DFT results

the gas-phase reaction ZrEt(OMe)3 → ZrEt(OMe)2 + OMe was studied in a collision-limit estimate on ωB97M(2)//PBE0-D3(BJ) (remark: not checked against measurements), where its upper-bound log10 k(p→∞) at 200 °C, with k in s⁻¹ equals -35.7, its upper-bound log10 k(p→∞) at 300 °C, with k in s⁻¹ equals -26.1 and its upper-bound log10 k(p→∞) at 400 °C, with k in s⁻¹ equals -19.4.